Calculated properties

When 3R-CaSi2 (R-3m) is calculated with DFT-r2SCAN, the rms displacement along one axis at 0 K (Ca) is 0.051 Å and the rms displacement along one axis at 0 K (Si) is 0.051 Å.
When Cu₄O(PO₄)₂ (Pnma) is calculated with DFT-r2SCAN, the rms displacement along one axis at 0 K (Cu) is 0.044 Å, the rms displacement along one axis at 0 K (P) is 0.040 Å and the rms displacement along one axis at 0 K (O) is 0.058 Å.
When ZrNiP₂ (P4/nmm) is calculated with DFT-r2SCAN, the rms displacement along one axis at 0 K (Zr) is 0.035 Å, the rms displacement along one axis at 0 K (Ni) is 0.041 Å and the rms displacement along one axis at 0 K (P) is 0.047 Å.
We ran r2SCAN+U on Mn₅O₈ (C2/m) and found that its rms displacement along one axis at 0 K (Mn) is 0.038 Å and its rms displacement along one axis at 0 K (O) is 0.052 Å.
When BaGdO₂ (R3̄m) is calculated with DFT-r2SCAN, the rms displacement along one axis at 0 K (Ba) is 0.035 Å, the rms displacement along one axis at 0 K (Gd) is 0.031 Å and the rms displacement along one axis at 0 K (O) is 0.059 Å.
When ZrGe₂O₆ (P3̄1m) is calculated with DFT-r2SCAN, the rms displacement along one axis at 0 K (Zr) is 0.033 Å, the rms displacement along one axis at 0 K (Ge) is 0.032 Å and the rms displacement along one axis at 0 K (O) is 0.050 Å.
We ran DFT-r2SCAN on orthorhombic perovskite terbium scandate and found that its rms displacement along one axis at 0 K (Tb) is 0.032 Å, its rms displacement along one axis at 0 K (Sc) is 0.039 Å and its rms displacement along one axis at 0 K (O) is 0.056 Å.
When FrZnI₃ (Cmc2₁) is calculated with r2SCAN+rVV10, the rms displacement along one axis at 0 K (Fr) is 0.050 Å, the rms displacement along one axis at 0 K (Zn) is 0.053 Å and the rms displacement along one axis at 0 K (I) is 0.052 Å.